Computed values

Calculations on a Fe interstitial (Fe_{i}) in ordered Ga0.875Al0.125As (F-43m, cubic) (an ordered alloy) with DD-RSH-CAM yield a r_min(Fe–As), charge state q = +2 of 2.50 Å and a r_min(Fe–Ga), charge state q = +1 of 2.56 Å.